Formula	System	Theory	Remark	C_Q (e²qQ/h) of ²H [MHz]	Quadrupole asymmetry parameter η
amorphous InGaZnO4 of low density (5.53 g/cm³)	H atom (of a hydroxyl; nearest O at 1.020 and 1.55 Å; its O has Zn at 1.98 Å (which has 4 O), In at 2.15 Å (5 O), In at 2.49 Å (6 O)) at interstitial H (charge +1; as a hydroxyl; nearest metals Zn at 2.3 Å, Ga at 2.5 Å, In at 2.6 Å, Zn at 2.8 Å and In at 2.9 Å)	DFT-r2SCAN	such values missed their lab check, which had only other elements; a learned potential made the glass	0.152	0.05